Simulation summary

At the r2SCAN level, the (011) surface of SrZn2AlGe in Imm2 (ending in half a plane of Sr over Zn and, on the other side, ending in half a plane of Sr over Al) shows an average surface energy of 0.98 J/m² and a mean tensile surface stress τ (in-plane average) of 0.9 N/m.
According to r2SCAN, a full-Heusler Ni₂ZrIn(1 0 0) slab (outermost layer ZrIn, subsurface 2 Ni and, on the other side, outermost layer 2 Ni, subsurface ZrIn) has an average surface energy of 2.05 J/m² and a mean tensile surface stress τ (in-plane average) of 2.2 N/m.
At the r2SCAN level, the (20-1) surface of Ta12NbO33 in C2 (ending in O over Ta (out of TaO), O, O, Ta and O and, on the other side, ending in O over O (out of TaO), O, Nb and TaO) shows an average surface energy of 1.20 J/m² and a mean tensile surface stress τ (in-plane average) of 3.3 N/m.
At the r2SCAN level, a triclinic SrMo₆Se₄S₄(0 1 1) slab in P1 (outermost layer a half layer of Se, subsurface S and, on the other side, outermost layer S, subsurface a half layer of Se and Mo) shows an average surface energy of 0.52 J/m² and a mean tensile surface stress τ (in-plane average) of 0.6 N/m.
At the r2SCAN level, a hexagonal MnNb₃S₆(101̄0) slab in P6₃22 (outermost layer Nb₂S₄, subsurface MnNb₂S₄ and, on the other side, outermost layer MnNb₂S₄, subsurface MnNb₂S₄) shows an average surface energy of 1.41 J/m² and a mean tensile surface stress τ (in-plane average) of -0.1 N/m.
According to r2SCAN, a L21 Cu₂MnAl(1 0 0) slab (outermost layer 2 Cu, subsurface MnAl and, on the other side, outermost layer MnAl, subsurface 2 Cu) has an average surface energy of 1.86 J/m² and a mean tensile surface stress τ (in-plane average) of 2.8 N/m.
At the r2SCAN level, a 6H-perovskite Ba₃LaIr₂O₉(0 2 1) slab (outermost layer La, subsurface Ba and, on the other side, outermost layer BaO, subsurface BaO and Ba₂O₆) shows an average surface energy of 1.04 J/m² and a mean tensile surface stress τ (in-plane average) of 0.7 N/m.
According to r2SCAN, an orthorhombic ZnSnAsP(0 1 1) slab in I2₁2₁2₁ (outermost layer a half layer of As, subsurface Zn) has an average surface energy of 0.82 J/m², an onset of empty surface states below the bulk CB edge of 0.40 eV and a mean tensile surface stress τ (in-plane average) of 1.6 N/m.
According to r2SCAN, a perovskite-type YRh₃B(1 1 1) slab (outermost layer B, subsurface YRh₃ and, on the other side, outermost layer YRh₃, subsurface B) has an average surface energy of 2.21 J/m² and a mean tensile surface stress τ (in-plane average) of 1.8 N/m.
According to r2SCAN, a monoclinic Cu₂(PO₄)F(2 0 1̄) slab in C2/c (outermost layer O, subsurface F) has an average surface energy of 0.63 J/m², an E − E_VBM of occupied surface states of 0.26 eV, an onset of empty surface states below the bulk CB edge of 0.19 eV and a mean tensile surface stress τ (in-plane average) of 1.2 N/m.
According to r2SCAN+rVV10, a monoclinic ordered Ba₀.₅Sr₀.₅As₃(1 0 0) slab in Cm (outermost layer a half layer of As, subsurface 2 As and Ba and, on the other side, outermost layer a half layer of As, subsurface 2 As and Sr) has an average surface energy of 0.68 J/m² and a mean tensile surface stress τ (in-plane average) of 1.3 N/m.
At the r2SCAN+rVV10 level, the (011) surface of Y3C in Immm (ending in Y over C and, on the other side, ending in Y over Y and C) shows an average surface energy of 1.12 J/m² and a mean tensile surface stress τ (in-plane average) of 0.9 N/m.
According to r2SCAN, a tetragonal MgNi₂O₄(1 0 1) slab in I4₁/a (outermost layer 2 O, subsurface Mg and, on the other side, outermost layer 2 O, subsurface 3 Ni) has an average surface energy of 1.78 J/m² and a mean tensile surface stress τ (in-plane average) of 2.2 N/m.
At the r2SCAN level, the (010) surface of CaIr2O6 in Pnma (ending in CaO2 over O and, on the other side, ending in O over O and 2 Ir) shows an average surface energy of 1.21 J/m² and a mean tensile surface stress τ (in-plane average) of -0.2 N/m.
According to r2SCAN, an orthorhombic ordered Ba₁.₅Ca₀.₅Si(1 1 0) slab in Ibam (outermost layer Si, subsurface Ba) has an average surface energy of 0.60 J/m² and a mean tensile surface stress τ (in-plane average) of 0.1 N/m.
According to r2SCAN, the (211) surface of Co4SnSb12 in Im-3 (ending in Co2SnSb2 over 2 Sb and, on the other side, ending in 2 Sb over Sb) has an average surface energy of 0.85 J/m² and a mean tensile surface stress τ (in-plane average) of 0.7 N/m.
At the r2SCAN level, a monoclinic Cr₄As₃(0 0 1) slab in Cm (outermost layer As, subsurface Cr and, on the other side, outermost layer Cr, subsurface As) shows an average surface energy of 0.99 J/m² and a mean tensile surface stress τ (in-plane average) of 0.6 N/m.
According to r2SCAN, a tetragonal Sr₂CoOsO₆(1 0 1) slab (outermost layer Co, subsurface O and, on the other side, outermost layer O, subsurface SrO, O and Os) has an average surface energy of 1.16 J/m² and a mean tensile surface stress τ (in-plane average) of -1.3 N/m.
According to r2SCAN, a tetragonal Y₅Rh₄Ir(1 0 0) slab in P4/mmm (outermost layer 5 Y, subsurface Rh₄Ir and, on the other side, outermost layer Rh₄Ir, subsurface 5 Y) has an average surface energy of 2.06 J/m² and a mean tensile surface stress τ (in-plane average) of -0.4 N/m.
According to r2SCAN, the (001) surface of SrGa4 in I4/mmm (ending in Sr over Ga and, on the other side, ending in Ga over 2 Ga) has an average surface energy of 0.97 J/m² and a mean tensile surface stress τ (in-plane average) of -0.1 N/m.
At the r2SCAN level, a hexagonal Mg₂MoB₆(0001) slab in P6/mmm (outermost layer Mg₂Mo, subsurface 6 B and, on the other side, outermost layer 6 B, subsurface Mg₂Mo) shows an average surface energy of 2.76 J/m² and a mean tensile surface stress τ (in-plane average) of 2.3 N/m.
According to r2SCAN, a hexagonal ScCo₃B₂(112̄0) slab in P6/mmm (outermost layer 2 Co, subsurface ScCoB₂ and, on the other side, outermost layer ScCoB₂, subsurface 2 Co) has an average surface energy of 2.86 J/m² and a mean tensile surface stress τ (in-plane average) of -1.2 N/m.
According to r2SCAN, an orthorhombic CrFe₃Al₂(0 1 0) slab in Cmmm (outermost layer Fe₂Al₂, subsurface CrFe₂Al and, on the other side, outermost layer CrFe₂Al, subsurface CrFe₂Al) has an average surface energy of 1.98 J/m² and a mean tensile surface stress τ (in-plane average) of 1.2 N/m.
At the r2SCAN level, an orthorhombic Pr₃OsO₇(1 0 1) slab in Cmcm (outermost layer O, subsurface O and O) shows an average surface energy of 1.11 J/m², an E − E_VBM of occupied surface states of 0.53 eV, an onset of empty surface states below the bulk CB edge of 0.29 eV and a mean tensile surface stress τ (in-plane average) of 0.5 N/m.